Computed values

## clean ruthenium (0001) surface, reaction Hf(MeCp)2Me(OMe) → C14H19HfO* + H* (by C-H scission; Hf(MeCp)2Me(OMe) = methoxo(methyl)bis(methylcyclopentadienyl)hafnium) at a full inhibitor layer of acetic acid (bound by AcOH → C2H3O2* + ½ H2; 7.6 per nm²), less one molecule per cell,, 1.57 nm² periodic slab, gas held at 10 Pa
transition-state theory on optB88-vdW//r2SCAN+rVV10 results
remark: not checked against measurements; with estimated vibrations
Arrhenius Ea of the reaction from the adsorbed state at 250 °C: 1.82 eV
log10(k/s⁻¹) from the adsorbed state at 250 °C: -7.0
log10 γ (γ = reaction probability per collision) at 250 °C: -19.0

## polar Pca2₁ ZrO2 containing Ba on 3.12% of cation sites together with compensating O-site vacancies on 1.56% of O sites, biaxially strained (0%) (111) film, one Zr31BaO63 special quasi-random supercell, monodomain state, direction 1 the long axis and direction 3 the polar axis, with P measured from fluorite
PBEsol results
remark: not checked against measurements
elastic stiffness constant C11: 346 GPa
elastic stiffness constant C22: 340 GPa
elastic stiffness constant C33: 341 GPa
elastic stiffness constant C23: 114 GPa
elastic stiffness constant C13: 106 GPa
elastic stiffness constant C12: 133 GPa

## O-site Cl dopant in a-Ga2O3
HISS results
remark: a learned potential made the glass; not checked against measurements
standard deviation over sites of the reaction energy for filling the O vacancy from ½Cl2 (charge 0 when empty, +1 when filled, Fermi level at the CBM): 0.47 eV
standard deviation over sites of the reaction energy for filling the O vacancy from ½Cl2 (charge +2 when empty, +1 when filled, Fermi level at the CBM): 1.07 eV

## Σ5 (001) twist grain boundary in rock-salt TiC
r2SCAN results
minimum C-C internuclear distance: 1.51 Å
min. C-Ti interatomic distance, d_min: 2.03 Å
minimum Ti-Ti internuclear distance: 2.64 Å